Co2MgTi (P4/mmm, #123); r²SCAN; mean Bader basin volume (Mg): 5.5 Å³; mean Bader basin volume (Ti): 9.7 Å³; mean Bader basin volume (Co): 19.5 Å³
Cr4Si5Zr2 (Ibam, #72); r²SCAN; mean Bader basin volume (Zr): 13.2 Å³; mean Bader basin volume (Cr): 11.3 Å³; mean Bader basin volume (Si): 16.6 Å³